DFT results

compound & symmetry & method & result \\
\hline
AgCu2TeO6 & C2/c & HSE & theoretical least direct gap 1.79 eV; theoretical band gap with spin-orbit coupling 1.75 eV \\
C1 Cr3 P1 & Cmcm & r²SCAN & log moment slope with log volume 2.11; hydrostatic bulk modulus 134 GPa \\
Gd2 Sb4 Zn1 & P-4m2 & r²SCAN+rVV10 & states at the Fermi level 0.30 per eV per atom \\
C1 Co1 Cr1 Si2 Y2 & Cm & r²SCAN & net moment 0.16 μB/atom \\